- SrHfAs2O8 (P-3m1): r2SCAN (remark: without LO-TO splitting) highest Γ-point phonon frequency 1006 cm^-1
- Cs2NaRhF6 (Fm-3m): r2SCAN-L ΔEf -2.6 eV/atom
- hexagonal tantalum diboride: PBEsol basal-plane ρe-ph at 300 K 9.557 μΩ-cm, e-ph resistivity at 300 K (I ∥ c) 9.384 μΩ-cm, EPC constant λ 0.852, electron mean free path (EMFP) at 300 K 6.648 nm; vs experimental value: resistivity 37.4 μΩ cm (298 K, probably sintered sample), resistivity 32.5 μΩ cm (298 K, probably sintered sample)
- AgGa2Al5 (Fmmm): PBEsol lowest ω_opt(Γ) (< 0 if imaginary) 54.56 cm^-1
- Pt5Pb3 (Cmmm), in the unit cell of Rh5Pb3: PBEsol theoretical bandgap 0.0 eV
- Zn3Al3SbAs2Se3 (Cm): r2SCAN+D3(BJ)-ATM ΔEf -0.6 eV/atom
- MgZn2In2O6 (R3m): r2SCAN electron effective mass 0.25 m_0
- Hf2CrN3 (Immm), (001) plane strained biaxially by +1.5%: AM05 magnetization M 0.4 μB/atom